First-principles data

[r2SCAN+rVV10] Nb(110) with 0.8 F per nm² on its terrace, etch step *Nb + *F → NbF(g) (the Nb is an adatom, and takes F from the terrace), 1.23 nm² cell (remark: not checked against measurements; a higher saddle may lie on the way): ΔE‡ = 0.52 eV, activation energy of the reverse reaction, measured from the adsorbed products = 0.04 eV
[ωB97M-V//ωB97X-D3(BJ)] C2H3Cl⁻(g, loosely bound complex) → CH2CCl⁻(g) + H(g), parent molecule: chloroethylene (remark: not checked against measurements; the ion is at best metastable): energy change on dissociation at 0 K = 2.75 eV
[DFT-r2SCAN] amorphous indium-zinc oxide (5:1 In:Zn), H atom (neighbours Zn at 1.76 Å (which has 3 O), In at 1.84 Å (5 O); nearest O at 2.75 and 2.75 Å; H at 2.28 Å) at an O vacancy holding two H (charge 0; as two H on metals; the missing O was bonded to 4 In and 1 Zn; nearest metals Zn at 1.7 Å, In at 2.4 Å, In at 2.6 Å, In at 2.7 Å and In at 2.7 Å) (remark: such values missed their lab check, which had only other elements; a learned potential made the glass): ²H quadrupolar coupling constant (C_Q) = 0.051 MHz, asymmetry η_Q of the quadrupole coupling tensor = 0.47
[DFT-PBEsol] VSi2 (P6_222), V lattice sites left vacant at random, 12.2 per 100 lattice sites, or 37% of the V sites: density of states at the Fermi level = 0.45 states/(eV atom)